{"compound": "O vacancy plus F close to the interface between orthorhombic-phase Hf₀.₅Zr₀.₅O₂(100) and amorphous Al₂O₃", "system": "0.0 Å into the a-Al₂O₃ from interface 1", "method": "HSE", "remark": "one site in one model; not checked against measurements", "binding energy (positive if bound) relative to interstitial F 6.0 Å into the orthorhombic Hf0.5Zr0.5O2 (Fermi level at the CBM of orthorhombic Hf0.5Zr0.5O2) [eV]": 0.97}